DFT results

r²SCAN predicts that the strontium copper oxide Sr<sub>2</sub>Cu<sub>3</sub>O<sub>5</sub> [Cmmm] has a formation energy from the elements of -1.7 eV atom⁻¹. GGA-PBEsol predicts that the lanthanum lithium bismuth antimonide La<sub>6</sub>Li<sub>6</sub>BiSb<sub>7</sub> [R3] has a formation energy from the elements of -0.9 eV atom⁻¹. r²SCAN gives Pt<sub>4</sub>Pd<sub>5</sub>Zn intermetallic [Pmmm] a formation energy from the elements of -0.1 eV atom⁻¹. r²SCAN gives GaAlBAs3 [Pm] a formation energy from the elements of -0.2 eV atom⁻¹. GGA-PBEsol gives Cs2HgClBr3 [Immm] a formation energy from the elements of -1.4 eV atom⁻¹. HSE predicts that ScTl5S4 [C2/m] (remark: doubtful: it includes the strain energy of another functional's geometry) has a formation energy from the elements of -0.8 eV atom⁻¹. r²SCAN+D4 predicts that the sodium indium oxide Na<sub>5</sub>InO<sub>4</sub> [Pmmn] has a formation energy from the elements of -1.6 eV atom⁻¹. r²SCAN gives TaRhCoZn [I-4m2] a formation energy from the elements of -0.4 eV atom⁻¹. HSE gives Ti<sub>2</sub>In<sub>5</sub> intermetallic [P4/mbm] (remark: doubtful: it includes the strain energy of another functional's geometry) a formation energy from the elements of -0.2 eV atom⁻¹. r²SCAN+rVV10 predicts that Re<sub>2</sub>TiS<sub>3</sub>Se<sub>3</sub> [Cm] (remark: doubtful: it includes the strain energy of another functional's geometry) has a formation energy from the elements of -0.8 eV atom⁻¹. HSE predicts that the potassium indium selenide KInSe [Cmcm] (remark: doubtful: it includes the strain energy of another functional's geometry) has a formation energy from the elements of -0.9 eV atom⁻¹. r²SCAN gives Co<sub>3</sub>PdNi<sub>6</sub> intermetallic [P2<sub>1</sub>/m] a formation energy from the elements of 0.0 eV atom⁻¹. HSE predicts that the potassium gold sulfide KAuS<sub>3</sub> [C2/c] has a formation energy from the elements of -0.5 eV atom⁻¹. GAM predicts that Fe<sub>3</sub>Co<sub>2</sub>Ni<sub>3</sub> intermetallic [P4mm] (remark: doubtful: it includes the strain energy of another functional's geometry) has a formation energy from the elements of 0.0 eV atom⁻¹. GGA-PBEsol predicts that Sc<sub>5</sub>AsSe<sub>5</sub> [C2/m] has a formation energy from the elements of -1.7 eV atom⁻¹. r²SCAN gives the lutetium palladium silicide LuPd<sub>2</sub>Si [Pnma] a formation energy from the elements of -1.0 eV atom⁻¹.